optB88-vdW gives a SrRhGa(100) slab in P4/nmm (4.4 Å film) (remark: doubtful) a density of electronic states g(E) within roughly 0.2 eV on either side of the Fermi level of 0.662 states/eV per atom.